Computed values

[vdW-DF2] SbB2NAs2 (Imm2) (remark: doubtful: it includes the strain energy of another functional's geometry): ΔE_f = 0.31 eV/atom